Within rev-vdW-DF2, Co(iPr-dad) adsorbed on Co/Si-terminated CoSi(100) precovered with 15.4 Si per nm² (1.56 nm² cell, iPr-dad: 1,4-diisopropyl-1,4-diazabutadiene) (remark: the surface itself rearranges; the layer rearranges into a higher form than its reference, and a lower one may exist; the layer is metastable) is found to have a longest Co-C bond length within the adsorbate of 2.12 Å.